K2ZnO2 (Ibam), temperature: 300
functional: Boltzmann equation in PET-MAD, on a structure that the potential relaxed and DFT didn't
isotropic average of the lattice thermal conductivity κl at room temperature from MLP-based BTE calculations: 1.41 W m-1 K-1
maximum directional lattice thermal conductivity κ_lat at room temperature (BTE with MLIP force constants): 1.95 W m-1 K-1
κL along the lowest-κ direction at room temperature (MLIP, BTE): 0.89 W m-1 K-1
max-to-min anisotropy ratio of the phonon thermal conductivity at room temperature from BTE calculations with a machine-learned force field: 2.20
κL,avg (300 K, isotopically pure, BTE, MLIP): 1.42 W m-1 K-1
mean ratio of phonon linewidth to phonon frequency at room temperature from the Boltzmann equation with MLIP force constants: 7.8 %

Ba3LaCu8P15 (C2/c), temperature: 300
functional: Boltzmann equation in PET-MAD, on a structure that the potential relaxed and DFT didn't
isotropic average of the lattice thermal conductivity κl at room temperature from MLP-based BTE calculations: 1.33 W m-1 K-1
maximum directional lattice thermal conductivity κ_lat at room temperature (BTE with MLIP force constants): 1.60 W m-1 K-1
κL along the lowest-κ direction at room temperature (MLIP, BTE): 1.16 W m-1 K-1
max-to-min anisotropy ratio of the phonon thermal conductivity at room temperature from BTE calculations with a machine-learned force field: 1.38
κL,avg (300 K, isotopically pure, BTE, MLIP): 1.33 W m-1 K-1
mean ratio of phonon linewidth to phonon frequency at room temperature from the Boltzmann equation with MLIP force constants: 2.1 %

Li2HfN2 (P-3m1), temperature: 300
functional: Boltzmann equation in PET-MAD, on a structure that the potential relaxed and DFT didn't
isotropic average of the lattice thermal conductivity κl at room temperature from MLP-based BTE calculations: 12.76 W m-1 K-1
maximum directional lattice thermal conductivity κ_lat at room temperature (BTE with MLIP force constants): 15.69 W m-1 K-1
κL along the lowest-κ direction at room temperature (MLIP, BTE): 6.89 W m-1 K-1
max-to-min anisotropy ratio of the phonon thermal conductivity at room temperature from BTE calculations with a machine-learned force field: 2.28
κL,avg (300 K, isotopically pure, BTE, MLIP): 12.98 W m-1 K-1
mean ratio of phonon linewidth to phonon frequency at room temperature from the Boltzmann equation with MLIP force constants: 1.8 %

K4ZnBeO4 (I222), temperature: 300
functional: Boltzmann equation in PET-MAD (on a structure that the potential relaxed and DFT didn't)
isotropic average of the lattice thermal conductivity κl at room temperature from MLP-based BTE calculations: 1.50 W m-1 K-1
maximum directional lattice thermal conductivity κ_lat at room temperature (BTE with MLIP force constants): 2.10 W m-1 K-1
κL along the lowest-κ direction at room temperature (MLIP, BTE): 0.90 W m-1 K-1
max-to-min anisotropy ratio of the phonon thermal conductivity at room temperature from BTE calculations with a machine-learned force field: 2.48
κL,avg (300 K, isotopically pure, BTE, MLIP): 1.50 W m-1 K-1
mean ratio of phonon linewidth to phonon frequency at room temperature from the Boltzmann equation with MLIP force constants: 5.4 %

Cs2UO4 (I4/mmm), temperature: 300
functional: Boltzmann equation in PET-OMat, on a structure that the potential relaxed and DFT didn't
isotropic average of the lattice thermal conductivity κl at room temperature from MLP-based BTE calculations: 3.14 W m-1 K-1
maximum directional lattice thermal conductivity κ_lat at room temperature (BTE with MLIP force constants): 4.32 W m-1 K-1
κL along the lowest-κ direction at room temperature (MLIP, BTE): 0.78 W m-1 K-1
max-to-min anisotropy ratio of the phonon thermal conductivity at room temperature from BTE calculations with a machine-learned force field: 5.55
κL,avg (300 K, isotopically pure, BTE, MLIP): 3.15 W m-1 K-1
mean ratio of phonon linewidth to phonon frequency at room temperature from the Boltzmann equation with MLIP force constants: 3.3 %

Cs2SiP2 (Ibam), temperature: 300
functional: Boltzmann equation in PET-MAD, on a structure that the potential relaxed and DFT didn't
isotropic average of the lattice thermal conductivity κl at room temperature from MLP-based BTE calculations: 1.88 W m-1 K-1
maximum directional lattice thermal conductivity κ_lat at room temperature (BTE with MLIP force constants): 4.44 W m-1 K-1
κL along the lowest-κ direction at room temperature (MLIP, BTE): 0.46 W m-1 K-1
max-to-min anisotropy ratio of the phonon thermal conductivity at room temperature from BTE calculations with a machine-learned force field: 9.62
κL,avg (300 K, isotopically pure, BTE, MLIP): 1.89 W m-1 K-1
mean ratio of phonon linewidth to phonon frequency at room temperature from the Boltzmann equation with MLIP force constants: 2.6 %

LiPbGaF6 (P-31c), temperature: 300
functional: Boltzmann equation in PET-MAD, on a structure that the potential relaxed and DFT didn't
isotropic average of the lattice thermal conductivity κl at room temperature from MLP-based BTE calculations: 1.54 W m-1 K-1
maximum directional lattice thermal conductivity κ_lat at room temperature (BTE with MLIP force constants): 1.71 W m-1 K-1
κL along the lowest-κ direction at room temperature (MLIP, BTE): 1.46 W m-1 K-1
max-to-min anisotropy ratio of the phonon thermal conductivity at room temperature from BTE calculations with a machine-learned force field: 1.17
κL,avg (300 K, isotopically pure, BTE, MLIP): 1.55 W m-1 K-1
mean ratio of phonon linewidth to phonon frequency at room temperature from the Boltzmann equation with MLIP force constants: 7.3 %

Cs2Cu2TiSe4 (P42/mcm), temperature: 300
functional: Boltzmann equation in PET-MAD, on a structure that the potential relaxed and DFT didn't
isotropic average of the lattice thermal conductivity κl at room temperature from MLP-based BTE calculations: 1.16 W m-1 K-1
maximum directional lattice thermal conductivity κ_lat at room temperature (BTE with MLIP force constants): 1.31 W m-1 K-1
κL along the lowest-κ direction at room temperature (MLIP, BTE): 0.87 W m-1 K-1
max-to-min anisotropy ratio of the phonon thermal conductivity at room temperature from BTE calculations with a machine-learned force field: 1.51
κL,avg (300 K, isotopically pure, BTE, MLIP): 1.18 W m-1 K-1
mean ratio of phonon linewidth to phonon frequency at room temperature from the Boltzmann equation with MLIP force constants: 2.8 %

BiRhO3 (Cmcm), temperature: 300
functional: Boltzmann equation in PET-MAD, on a structure that the potential relaxed and DFT didn't
isotropic average of the lattice thermal conductivity κl at room temperature from MLP-based BTE calculations: 15.09 W m-1 K-1
maximum directional lattice thermal conductivity κ_lat at room temperature (BTE with MLIP force constants): 26.48 W m-1 K-1
κL along the lowest-κ direction at room temperature (MLIP, BTE): 5.98 W m-1 K-1
max-to-min anisotropy ratio of the phonon thermal conductivity at room temperature from BTE calculations with a machine-learned force field: 4.43
κL,avg (300 K, isotopically pure, BTE, MLIP): 15.11 W m-1 K-1
mean ratio of phonon linewidth to phonon frequency at room temperature from the Boltzmann equation with MLIP force constants: 1.2 %

NaGaSnO4 (Pmmn), temperature: 300
functional: Boltzmann equation in PET-MAD, on a structure that the potential relaxed and DFT didn't
isotropic average of the lattice thermal conductivity κl at room temperature from MLP-based BTE calculations: 5.00 W m-1 K-1
maximum directional lattice thermal conductivity κ_lat at room temperature (BTE with MLIP force constants): 7.26 W m-1 K-1
κL along the lowest-κ direction at room temperature (MLIP, BTE): 1.76 W m-1 K-1
max-to-min anisotropy ratio of the phonon thermal conductivity at room temperature from BTE calculations with a machine-learned force field: 4.12
κL,avg (300 K, isotopically pure, BTE, MLIP): 5.03 W m-1 K-1
mean ratio of phonon linewidth to phonon frequency at room temperature from the Boltzmann equation with MLIP force constants: 3.0 %

YTa3S6 (R32), temperature: 300
functional: Boltzmann equation in PET-MAD, on a structure that the potential relaxed and DFT didn't
isotropic average of the lattice thermal conductivity κl at room temperature from MLP-based BTE calculations: 11.43 W m-1 K-1
maximum directional lattice thermal conductivity κ_lat at room temperature (BTE with MLIP force constants): 13.97 W m-1 K-1
κL along the lowest-κ direction at room temperature (MLIP, BTE): 6.34 W m-1 K-1
max-to-min anisotropy ratio of the phonon thermal conductivity at room temperature from BTE calculations with a machine-learned force field: 2.21
κL,avg (300 K, isotopically pure, BTE, MLIP): 11.51 W m-1 K-1
mean ratio of phonon linewidth to phonon frequency at room temperature from the Boltzmann equation with MLIP force constants: 0.5 %

Na2BeSiO4 (I-4), temperature: 300
functional: Boltzmann equation in PET-MAD, on a structure that the potential relaxed and DFT didn't
isotropic average of the lattice thermal conductivity κl at room temperature from MLP-based BTE calculations: 4.39 W m-1 K-1
maximum directional lattice thermal conductivity κ_lat at room temperature (BTE with MLIP force constants): 4.80 W m-1 K-1
κL along the lowest-κ direction at room temperature (MLIP, BTE): 3.57 W m-1 K-1
max-to-min anisotropy ratio of the phonon thermal conductivity at room temperature from BTE calculations with a machine-learned force field: 1.34
κL,avg (300 K, isotopically pure, BTE, MLIP): 4.39 W m-1 K-1
mean ratio of phonon linewidth to phonon frequency at room temperature from the Boltzmann equation with MLIP force constants: 4.1 %

AgIn2S3I (Ima2), temperature: 300
functional: Boltzmann equation in PET-MAD, on a structure that the potential relaxed and DFT didn't
isotropic average of the lattice thermal conductivity κl at room temperature from MLP-based BTE calculations: 1.44 W m-1 K-1
maximum directional lattice thermal conductivity κ_lat at room temperature (BTE with MLIP force constants): 1.66 W m-1 K-1
κL along the lowest-κ direction at room temperature (MLIP, BTE): 1.13 W m-1 K-1
max-to-min anisotropy ratio of the phonon thermal conductivity at room temperature from BTE calculations with a machine-learned force field: 1.47
κL,avg (300 K, isotopically pure, BTE, MLIP): 1.44 W m-1 K-1
mean ratio of phonon linewidth to phonon frequency at room temperature from the Boltzmann equation with MLIP force constants: 4.0 %

Ag2BeSiO4 (I-4), temperature: 300
functional: Boltzmann equation in PET-MAD, on a structure that the potential relaxed and DFT didn't
isotropic average of the lattice thermal conductivity κl at room temperature from MLP-based BTE calculations: 2.66 W m-1 K-1
maximum directional lattice thermal conductivity κ_lat at room temperature (BTE with MLIP force constants): 2.83 W m-1 K-1
κL along the lowest-κ direction at room temperature (MLIP, BTE): 2.33 W m-1 K-1
max-to-min anisotropy ratio of the phonon thermal conductivity at room temperature from BTE calculations with a machine-learned force field: 1.21
κL,avg (300 K, isotopically pure, BTE, MLIP): 2.67 W m-1 K-1
mean ratio of phonon linewidth to phonon frequency at room temperature from the Boltzmann equation with MLIP force constants: 4.0 %

KLa2PaO6 (P-3m1), temperature: 300
functional: Boltzmann equation in PET-MAD, on a structure that the potential relaxed and DFT didn't
isotropic average of the lattice thermal conductivity κl at room temperature from MLP-based BTE calculations: 2.76 W m-1 K-1
maximum directional lattice thermal conductivity κ_lat at room temperature (BTE with MLIP force constants): 3.68 W m-1 K-1
κL along the lowest-κ direction at room temperature (MLIP, BTE): 0.92 W m-1 K-1
max-to-min anisotropy ratio of the phonon thermal conductivity at room temperature from BTE calculations with a machine-learned force field: 4.00
κL,avg (300 K, isotopically pure, BTE, MLIP): 2.78 W m-1 K-1
mean ratio of phonon linewidth to phonon frequency at room temperature from the Boltzmann equation with MLIP force constants: 3.8 %

NaS (Pmmn), temperature: 300
functional: Boltzmann equation in PET-MAD (on a structure that the potential relaxed and DFT didn't)
isotropic average of the lattice thermal conductivity κl at room temperature from MLP-based BTE calculations: 2.20 W m-1 K-1
maximum directional lattice thermal conductivity κ_lat at room temperature (BTE with MLIP force constants): 2.30 W m-1 K-1
κL along the lowest-κ direction at room temperature (MLIP, BTE): 2.10 W m-1 K-1
max-to-min anisotropy ratio of the phonon thermal conductivity at room temperature from BTE calculations with a machine-learned force field: 1.07
κL,avg (300 K, isotopically pure, BTE, MLIP): 2.20 W m-1 K-1
mean ratio of phonon linewidth to phonon frequency at room temperature from the Boltzmann equation with MLIP force constants: 4.7 %

NbS2Cl2 (C2/m), temperature: 300
functional: Boltzmann equation in PET-MAD, on a structure that the potential relaxed and DFT didn't
isotropic average of the lattice thermal conductivity κl at room temperature from MLP-based BTE calculations: 5.93 W m-1 K-1
κL,avg (300 K, isotopically pure, BTE, MLIP): 5.97 W m-1 K-1
mean ratio of phonon linewidth to phonon frequency at room temperature from the Boltzmann equation with MLIP force constants: 1.5 %
proportion of lattice thermal conductivity due to interband phonon tunnelling at room temperature (Boltzmann transport, machine-learned interatomic potential): 2 %
4ph share of the total scattering rate of heat-carrying phonons at room temperature (phonon BTE with an ML potential): 7 %
phonon MFP at 50% of cumulative κL at room temperature from the Boltzmann transport equation with an MLIP: 47.1 nm

Be2ZrF8 (I-4m2), temperature: 300
functional: Boltzmann equation in PET-OMAD (on a structure that the potential relaxed and DFT didn't)
isotropic average of the lattice thermal conductivity κl at room temperature from MLP-based BTE calculations: 6.00 W m-1 K-1
maximum directional lattice thermal conductivity κ_lat at room temperature (BTE with MLIP force constants): 7.50 W m-1 K-1
κL along the lowest-κ direction at room temperature (MLIP, BTE): 5.20 W m-1 K-1
max-to-min anisotropy ratio of the phonon thermal conductivity at room temperature from BTE calculations with a machine-learned force field: 1.45
κL,avg (300 K, isotopically pure, BTE, MLIP): 6.00 W m-1 K-1
mean ratio of phonon linewidth to phonon frequency at room temperature from the Boltzmann equation with MLIP force constants: 2.0 %

Li3SrCuN2 (Pmmm), temperature: 300
functional: Boltzmann equation in PET-MAD, on a structure that the potential relaxed and DFT didn't
isotropic average of the lattice thermal conductivity κl at room temperature from MLP-based BTE calculations: 7.45 W m-1 K-1
maximum directional lattice thermal conductivity κ_lat at room temperature (BTE with MLIP force constants): 12.96 W m-1 K-1
κL along the lowest-κ direction at room temperature (MLIP, BTE): 2.50 W m-1 K-1
max-to-min anisotropy ratio of the phonon thermal conductivity at room temperature from BTE calculations with a machine-learned force field: 5.18
κL,avg (300 K, isotopically pure, BTE, MLIP): 7.63 W m-1 K-1
mean ratio of phonon linewidth to phonon frequency at room temperature from the Boltzmann equation with MLIP force constants: 3.1 %

perovskite CsCaF3, temperature: 300
functional: Boltzmann equation in PET-MAD, on a structure that the potential relaxed and DFT didn't
isotropic average of the lattice thermal conductivity κl at room temperature from MLP-based BTE calculations: 3.24 W m-1 K-1
maximum directional lattice thermal conductivity κ_lat at room temperature (BTE with MLIP force constants): 3.24 W m-1 K-1
κL along the lowest-κ direction at room temperature (MLIP, BTE): 3.24 W m-1 K-1
max-to-min anisotropy ratio of the phonon thermal conductivity at room temperature from BTE calculations with a machine-learned force field: 1.00
κL,avg (300 K, isotopically pure, BTE, MLIP): 3.26 W m-1 K-1
mean ratio of phonon linewidth to phonon frequency at room temperature from the Boltzmann equation with MLIP force constants: 4.0 %

Cs2NbSbO6 (P21/m), temperature: 300
functional: Boltzmann equation in PET-MAD, on a structure that the potential relaxed and DFT didn't
isotropic average of the lattice thermal conductivity κl at room temperature from MLP-based BTE calculations: 1.10 W m-1 K-1
maximum directional lattice thermal conductivity κ_lat at room temperature (BTE with MLIP force constants): 2.02 W m-1 K-1
κL along the lowest-κ direction at room temperature (MLIP, BTE): 0.53 W m-1 K-1
max-to-min anisotropy ratio of the phonon thermal conductivity at room temperature from BTE calculations with a machine-learned force field: 3.79
κL,avg (300 K, isotopically pure, BTE, MLIP): 1.11 W m-1 K-1
mean ratio of phonon linewidth to phonon frequency at room temperature from the Boltzmann equation with MLIP force constants: 3.7 %

SmLuS2F2 (R-3m), temperature: 300
functional: Boltzmann equation in PET-OMat, on a structure that the potential relaxed and DFT didn't
isotropic average of the lattice thermal conductivity κl at room temperature from MLP-based BTE calculations: 5.79 W m-1 K-1
maximum directional lattice thermal conductivity κ_lat at room temperature (BTE with MLIP force constants): 6.37 W m-1 K-1
κL along the lowest-κ direction at room temperature (MLIP, BTE): 4.64 W m-1 K-1
max-to-min anisotropy ratio of the phonon thermal conductivity at room temperature from BTE calculations with a machine-learned force field: 1.37
κL,avg (300 K, isotopically pure, BTE, MLIP): 5.82 W m-1 K-1
mean ratio of phonon linewidth to phonon frequency at room temperature from the Boltzmann equation with MLIP force constants: 3.0 %

LaI3 (Cmcm), temperature: 300
functional: Boltzmann equation in PET-MAD (on a structure that the potential relaxed and DFT didn't)
isotropic average of the lattice thermal conductivity κl at room temperature from MLP-based BTE calculations: 1.10 W m-1 K-1
maximum directional lattice thermal conductivity κ_lat at room temperature (BTE with MLIP force constants): 1.60 W m-1 K-1
κL along the lowest-κ direction at room temperature (MLIP, BTE): 0.30 W m-1 K-1
max-to-min anisotropy ratio of the phonon thermal conductivity at room temperature from BTE calculations with a machine-learned force field: 5.40
κL,avg (300 K, isotopically pure, BTE, MLIP): 1.10 W m-1 K-1
mean ratio of phonon linewidth to phonon frequency at room temperature from the Boltzmann equation with MLIP force constants: 3.3 %

MgTh3As2O4 (I-4m2), temperature: 300
functional: Boltzmann equation in PET-MAD, on a structure that the potential relaxed and DFT didn't
isotropic average of the lattice thermal conductivity κl at room temperature from MLP-based BTE calculations: 6.37 W m-1 K-1
maximum directional lattice thermal conductivity κ_lat at room temperature (BTE with MLIP force constants): 8.20 W m-1 K-1
κL along the lowest-κ direction at room temperature (MLIP, BTE): 2.70 W m-1 K-1
max-to-min anisotropy ratio of the phonon thermal conductivity at room temperature from BTE calculations with a machine-learned force field: 3.04
κL,avg (300 K, isotopically pure, BTE, MLIP): 6.39 W m-1 K-1
mean ratio of phonon linewidth to phonon frequency at room temperature from the Boltzmann equation with MLIP force constants: 1.4 %